DFT results

We ran r2SCAN on Mg segregant at the Σ11 (113)[1-10] STGB in fcc Al (substituting for Al 2.5 Å from the boundary plane, one solute atom per 0.93 nm²) (remark: this method missed its lab check) and found that its E_seg vs. substitutional solute in bulk Al (E_seg < 0: segregation favored) is 0.01 eV.